First-principles data

1. SrMgCu4 (F-43m, No. 216): r²SCAN K0 74 GPa
2. Zr2Mo2C3 (R-3m, No. 166): r²SCAN K0 252 GPa
3. Sr2(O2)F2 (C2/m, No. 12): r²SCAN K0 53 GPa
4. ScZr4Se8 (R-3m, No. 166): r²SCAN K0 57 GPa
5. Mn2Fe3Ga3 (Cm, No. 8): r²SCAN K0 120 GPa
6. Mn3Ni20P6 (Fm-3m, No. 225): r²SCAN K0 199 GPa
7. Zr2N (I41/amd, No. 141): r²SCAN K0 169 GPa
8. Pd8Ag (I4/mmm, No. 139): r²SCAN K0 171 GPa
9. Zr3PbC (Cmcm, No. 63): r²SCAN K0 123 GPa
10. Cu2HgO4 (P-1, No. 2): r2SCAN+rVV10 K0 65 GPa
11. HfZr (P-6m2, No. 187): r²SCAN K0 103 GPa
12. SnSiTe3 (P-31m, No. 162): r2SCAN+rVV10 K0 26 GPa
13. Sc7Pt2S2 (Imm2): r²SCAN K0 92 GPa
14. Ba3Zn5In2O11 (F-43m, No. 216): r²SCAN K0 113 GPa
15. Ta5Ga3 (I4/mcm, No. 140): PBEsol K0 198 GPa
16. HgZn2S3 (Imm2, No. 44): r2SCAN+rVV10 K0 74 GPa
17. GaZr6N3 (P21/m, No. 11): LDA K0 165 GPa
18. trithorium tetranitride (R-3m, No. 166): r²SCAN K0 155 GPa
19. BaCuSb2 (Cmcm): r2SCAN+rVV10 K0 55 GPa
20. CsGdMgTe3 (Cmcm, No. 63): r²SCAN K0 19 GPa
21. HfMoN2 (Pnma): r²SCAN K0 306 GPa
22. Sr2SnSe4 (Ama2, No. 40): r2SCAN+rVV10 K0 32 GPa
23. ScTiP (Pnma, No. 62): r²SCAN K0 126 GPa
24. Hf2CuGa3 (R-3m): r²SCAN K0 137 GPa